DFT results

PdPt₂Co (#166) was studied in HSE12, where its computed E_gap equals 0.0 eV. Al₂₈In₇As₁₂S₂Sb₂₁ (#1) (dopants far apart) was studied in BEEF-vdW, where its computed HOMO-LUMO gap equals 0.000 eV. Cl substituting for O (site 1 of 4) in MgHfTi2O7 (C2) (1 in 21) was studied in r2SCAN, where its computed widest DOS gap near the Fermi level EF equals 3.509 eV and its computed HOMO-LUMO gap equals 0.491 eV. Within PBEsol, a neutral Rh vacancy in La4RhGa3 (Pmm2) (32-atom cell, from the pure elements) is found to have a defect formation enthalpy ΔHf of 1.8 eV. A neutral Li interstitial in CsFeMo2O8 (P-3) (36-atom cell) was studied in r2SCAN (remark: not the ground state), where its greatest distance moved by any host atom equals 0.314 Å. A (11-20) film of Mg2PbS3 (about 8 Å thick (on the ordered crystal's own axes), with Zn for the outermost Pb) was studied in optB86b-vdW, where its CBM depth below vacuum equals 4.5 eV. The (11-20) facet of BiRhBaO₆ (#149) (thickness t = 8.1 Å) was studied in BEEF-vdW (remark: doubtful: the gap is so narrow that the bands may be crossed or inverted), where its computed E_gap equals 0.1 eV. ordered Sn₀.₀₆₂₅Ge₀.₉₃₇₅ (#111) was studied in HSE06, where its electronic DOS in a window of about ±0.4 eV centered on the Fermi energy equals 0.012 states/eV per atom. The (0001) facet of AcAt₃ (#176) (thickness t = 7.4 Å) was studied in HSE06, where its computed E_gap equals 2.9 eV. Within HSE06, the (010) facet of Sc₃NO₃ (#11) (thickness t = 7.8 Å) is found to have an average nearest-neighbor distance of 2.037 Å, a z_max − z_min of the slab's atomic positions of 7.297 Å and a shortest interatomic distance of 1.951 Å. KTaS5 (P21/c) was studied in r2SCAN, where its lattice parameter a equals 15.39 Å, its lattice parameter b equals 6.466 Å and its unit-cell parameter c equals 15.61 Å. A sheet of ScSiSe3 (R-3) (2 layers) was studied in r2SCAN+D3(BJ), where its VBM depth below vacuum equals 6.4 eV. A neutral Ga-on-Al antisite (site 2 of 4) in InGa3Al4P8 (R3m) (48-atom cell, from the pure elements) was studied in LDA (remark: doubtful: it includes the strain energy of another functional's geometry), where its defect formation enthalpy ΔHf equals 0.4 eV. Hf4GeSi (I422) was studied in PET-OMat-S (machine-learned potential), where its Hill-averaged shear modulus GH equals 89.26 GPa, its Hill Young's modulus EH equals 218.9 GPa, its elastic stiffness constant C11 equals 233.8 GPa, its elastic stiffness constant C12 equals 84.51 GPa, its elastic stiffness constant C13 equals 81.02 GPa and its elastic stiffness constant C33 equals 239.6 GPa. Within r2SCAN+rVV10, the neutral barium vacancy (site 2 of 2) in Ti₂ZrBa₃O₉ (#38) (30-atom cell, μi = μi(pure element)) is found to have a defect formation enthalpy ΔHf of 10.5 eV. A neutral B vacancy in BaAlBO3F2 (P63/m) (48-atom cell) was studied in r2SCAN, where its total magnetic moment per cell equals 3 μ_B and its largest local magnetic moment (spin contribution) equals 0.853 μ_B. The (110) facet of AgBSe₂ (#122) (thickness t = 4.0 Å) was studied in HSE06, where its CBM depth below vacuum equals 3.4 eV. InRuZrSc (#99) was studied in PBEsol+DMFT, where its maximum PM-phase persistent d-shell moment equals 0.000 μ_B, its instantaneous d-shell moment (maximum over sites) equals 1.475 μ_B and its quasiparticle mass enhancement equals 1.024. A manganese-for-iron substitution in Al₂FeLiO₆ (#12) (1/5 substitution) was studied in r2SCAN+rVV10 (remark: not the ground state), where its substitution energy E_sub equals -1.0 eV. Within vdW-DF3-opt2, a neutral Li-on-Cl antisite in Cs2LiRhCl6 (P-3m1) (30-atom cell) (remark: doubtful) is found to have a computed widest DOS gap near the Fermi level EF of 0.971 eV. Al₂MgGeN₄ (#121) was studied in PBEsol+D3(BJ), where its electron effective mass m* equals 0.37 mₑ. Sb substituting for Bi in Mg2ScBiO6 (R3) (1 in 4) was studied in HSE06 (remark: doubtful: it includes the strain energy of another functional's geometry), where its substitution energy E_sub equals -2.7 eV. Within PET-OMat-S+D3(BJ) (machine-learned potential), stannite CdCu₂GeS₄ is found to have a bulk modulus B of 79 GPa. The (10-10) facet of AlGa₂Ni₄Y (#166) (thickness t = 5.8 Å) was studied in PBEsol, where its average nearest-neighbor distance equals 2.429 Å, its z_max − z_min of the slab's atomic positions equals 5.306 Å and its shortest interatomic distance equals 2.208 Å.